First-principles data

With MACE-MPA-0 (machine-learned potential), we obtain for monoclinic Ba₂Fe₂Rh₂As₃P (space group C2, No. 5) (under an applied pressure of 4.5 GPa) a volume of 19.5 Å³/atom.